Q: What does r2SCAN+rVV10 give for a surface Hf atom (bonded to 6 O, and to C of the adsorbate; 0.8 Å below the adsorbate-free surface's top heavy atom) beside intact adsorbed AlMe3 on bare m-HfO$_{2}$($\bar{1}$11) surface (coverage = 0.76/nm2)?
A: The shortest bond length Hf-O is 2.08 Å, the longest bond length Hf-O is 2.26 Å and the bond length Hf-C (to the adsorbate) is 2.52 Å.